DFT results

| Compound | Symmetry | System | Method | Result |
|---|---|---|---|---|
| ZrTeS2 | Pm | - | rev-vdW-DF2 | density of states within about 0.4 eV of the Fermi level 0.166 states/eV per atom; energy of mixing from ZrS3 and ZrTe3 in the P21/m structure 79.18 meV/atom |
| Cu2HgGeS3Te | Cm | (010) surface, 7.9 Å film | HSE06 hybrid DFT | theoretical band gap 2.12 eV |
| Pt3Al | I4/mcm | Fe substituting for Al, 1 in 8 | r2SCAN meta-GGA | lattice constant a 5.479 Å; lattice constant c 7.858 Å; mean distance from the doped site to its 12 nearest neighbours 2.756 Å; change in volume per atom -0.036 % |
| Ti7Ni6 | R-3m | (10-11) surface plane, 8.2 Å slab | DFT (PBEsol) | surface energy 2.56 J/m2 |